{"compound": "Zr3Ru2NiGa3", "space_group": "P-62m", "method": "PET-OMat-S (machine-learned potential)", "Hill shear modulus [GPa]": 55.75, "aggregate Young's modulus Y (VRH) [GPa]": 148.0, "elastic constant C11 [GPa]": 205.9, "elastic constant C12 [GPa]": 104.0, "elastic constant C13 [GPa]": 118.0, "elastic constant C33 [GPa]": 195.6}
{"compound": "Rb4Hg2O(010)", "space_group": "C2/m", "system": "t_film = 4.2 Å", "method": "r²SCAN+D3(BJ)-ATM", "work function [eV]": 1.94}
{"compound": "W3Cr", "space_group": "Fm-3m", "method": "vdW-DF-cx", "remark": "doubtful: it includes the strain energy of another functional's geometry", "enthalpy of formation [eV atom⁻¹]": 0.06}
{"compound": "Ge4HfSnO8", "space_group": "P2/m", "system": "neutral missing Ge atom (VGe) (site 2 of 2), supercell size: 42 atoms", "method": "DFT-PBEsol", "remark": "doubtful: the moment doesn't fit the electron count, so bands are partly filled on this k-mesh", "net spin magnetisation per cell [Bohr magnetons]": 1, "maximum atom-resolved spin moment [Bohr magnetons]": 0.071}
{"compound": "PtSSe", "space_group": "Pm", "system": "isolated sheet, 2L", "method": "TM", "ionization energy [eV]": 5.39}
{"compound": "Sr2Au4AlSn3", "space_group": "P-4m2", "system": "La on the Sr site (LaSr), 1/6 substitution", "method": "DFT-r2SCAN", "remark": "doubtful: it includes the strain energy of another functional's geometry", "substitution energy E_sub [eV]": -0.56}
{"compound": "Mo2S2SeTe", "space_group": "Pm", "system": "sheet, 3 layers", "method": "r²SCAN+D3(BJ)", "remark": "doubtful", "CBM depth below vacuum [eV]": 3.80}
{"compound": "Ca3Au4Zn7", "space_group": "P-1", "system": "neutral missing Au atom (VAu) (5-fold site), supercell size: 28 atoms", "method": "BEEF-vdW", "N(E) within ~0.4 eV of EF [states/eV per atom]": 0.428}
{"compound": "Pb4Sn3S4Se3", "space_group": "Cm", "system": "As substituting for S (site 3 of 4), 1 in 12", "method": "DFT-PBEsol", "a [Å]": 7.211, "length of lattice vector b [Å]": 4.188, "unit cell dimension c [Å]": 24.14, "average bond length at the dopant site (6 nearest neighbors) [Å]": 2.927, "volumetric strain based on volume per atom [%]": -0.052}
{"compound": "MoP2", "space_group": "Cmc21", "system": "N on the P site (NP) (5-fold site), 1/24 substitution", "method": "PET-MAD-S 1.6 (machine-learned potential)", "substitution energy E_sub [eV]": 1.74}
{"compound": "SiP2", "system": "isolated sheet", "method": "DFT-r2SCAN", "calculated largest gap near EF [eV]": 1.793, "calculated HOMO-LUMO energy gap ΔEHL [eV]": 1.793}
{"compound": "Ba4CaZn", "space_group": "P4/mmm", "method": "DFT-r2SCAN", "atomic volume [Å^3/atom]": 50.8}
{"compound": "RbSr2BiO5", "space_group": "Immm", "system": "N on the O site (NO) (6-fold site), 1/20 substitution", "method": "DFT-r2SCAN", "calculated largest gap near EF [eV]": 1.363, "calculated HOMO-LUMO energy gap ΔEHL [eV]": 1.363}
{"compound": "TaP", "space_group": "I41md", "method": "PET-OMat-S (machine-learned potential)", "atomic volume [Å^3/atom]": 15.9}
{"compound": "KCaBr3(10-11)", "space_group": "R-3", "system": "t_film = 12.5 Å", "method": "MS2", "CBM depth below vacuum [eV]": 1.64}
{"compound": "perovskite YTiO3", "space_group": "Pnma", "method": "r²SCAN+D3(BJ)", "maximum atom-resolved spin moment [Bohr magnetons]": 0.712, "experimental value": "ordered moment = 0.77 μB (powder, for Ti, low temperature, neutron diffraction)"}
{"compound": "MgIr4NiGa2", "space_group": "P4/mmm", "method": "OFR2", "N(E) within ~0.4 eV of EF [states/eV per atom]": 0.512, "spin polarisation near the Fermi level [%]": -17.80, "maximum atom-resolved spin moment [Bohr magnetons]": 0.941}
{"compound": "Ti5Ta3C4", "space_group": "R3m", "method": "r²SCAN+SOC", "N(E) within ~0.4 eV of EF [states/eV per atom]": 0.604}
{"compound": "In6GaP4As3", "space_group": "Cm", "system": "neutral missing As atom (VAs) (next to 1 Ga and 3 In), supercell size: 42 atoms", "method": "DFT (LDA)", "remark": "doubtful: the moment doesn't fit the electron count, so bands are partly filled on this k-mesh", "net spin magnetisation per cell [Bohr magnetons]": 0.648, "maximum atom-resolved spin moment [Bohr magnetons]": 0.132}
{"compound": "La2PtAl3", "space_group": "R-3m", "system": "neutral Pt vacancy, 24-atom cell, from the pure elements", "method": "r²SCAN+SOC", "defect formation enthalpy ΔHf [eV]": 2.97}
{"compound": "Hg3Zn2Se5", "space_group": "Cm", "system": "Bi on the Hg site (BiHg) (site 2 of 3), 1/9 substitution", "method": "DFT-PBEsol", "calculated HOMO-LUMO energy gap ΔEHL [eV]": 0.000}
{"compound": "ZrW2Cr3N6", "space_group": "P312", "method": "DFT-PBEsol", "mass density [g/cm^3]": 10.34, "average nearest-neighbor distance [Å]": 2.081, "a [Å]": 4.872, "unit cell dimension c [Å]": 5.464, "mean Cr–neighbor distance (6 nearest neighbors) [Å]": 2.093}
{"compound": "Ru5Pt3", "space_group": "C2/m", "method": "MACE-MPA-0 (machine-learned potential)", "atomic volume [Å^3/atom]": 14.4}
{"compound": "Sn6Ge9Si", "space_group": "Cm", "system": "neutral missing Ge atom (VGe) (site 9 of 9), 32-atom simulation cell, with respect to the elemental phases", "method": "DFT (LDA)", "remark": "doubtful: a label or description may not fit the structure that was computed", "defect formation enthalpy ΔHf [eV]": 1.67}